Simulation summary

Compound & Case & Theory & Remark & Quadrupole coupling C_Q of ⁶⁷Zn [MHz] & Field-gradient asymmetry η \\
\hline
gallium zinc oxide (amorphous, 2 Ga per 1 Zn) & Zn atom (bonded to 5 O; 2.90 Å from the defect) at an O vacancy holding two H (charge 0; as two H on metals; the missing O was bonded to 2 Ga and 1 Zn; nearest metals Ga at 1.7 Å, Ga at 1.9 Å, Zn at 2.0 Å, Zn at 3.0 Å and Ga at 3.1 Å) & r2SCAN & such values missed their lab check; a learned potential made the glass & -10.4 & 0.67 \\